First-principles data

Task: estimate the r2SCAN with HSE06 band edges result for substitutional Ta on the Ga site in wurtzite gallium nitride (remark: further charges may be stable).
Answer: number of unpaired electrons in the +2 charge state 0.00 and number of unpaired electrons in the +1 charge state 1

Task: estimate the r2SCAN+rVV10 with HSE06 band edges result for a P vacancy in CdSnAsP [I2$_{1}$2$_{1}$2$_{1}$].
Answer: number of unpaired electrons in the 0 charge state 1 and number of unpaired electrons in the -1 charge state 0.00

Task: estimate the r2SCAN+rVV10 with HSE06 band edges result for substitutional Fe on the Cu site in CuIn$_{3}$P$_{2}$Te$_{2}$ [P-4m2].
Answer: number of unpaired electrons in the +1 charge state 4 and number of unpaired electrons in the 0 charge state 3

Q: What does r2SCAN with HSE06 band edges give for Cu in an interstitial position in moganite (silica) (remark: further charges may be stable)?
A: The number of unpaired electrons in the +2 charge state is 1, the number of unpaired electrons in the +1 charge state is 0.00 and the number of unpaired electrons in the -1 charge state is 0.00.